DFT results

Compound	Symmetry	Functional	Intraband plasma frequency [eV]	r.m.s. Fermi speed [×10⁵ m/s]	Electrical resistivity times electron MFP [×10⁻¹⁶ Ω m²]	Lowest free-carrier plasma energy [eV]	Drude plasma energy (maximum over directions) [eV]	Product of resistivity and electron mean free path along the most favourable axis [×10⁻¹⁶ Ω m²]
CuPSe	Pnma	r²SCAN	1.51	3.13	74.2	1.16	2.02	46.7
Ti3Al5	I4/mmm	r²SCAN	3.74	4.01	15.1	2.96	4.07	13.0
KRuRhAs2	I-4m2	r²SCAN	2.86	5.03	31.3	1.23	3.39	22.8
Ag2MnGaS4	I-4	r²SCAN	1.88	2.47	41.1	1.84	1.90	38.3
Sr3Ga4	Cmcm	r²SCAN	2.81	3.94	25.6	1.60	3.80	15.2
Zr6C5	C2/c	r²SCAN	3.18	4.65	23.4	2.69	3.50	19.7
LaMg4Rh	Pmma	r²SCAN	3.51	4.66	19.9	2.66	4.41	13.5
CuMnTe4	P2_1/c	r²SCAN+rVV10	2.48	4.25	36.1	2.29	2.58	33.8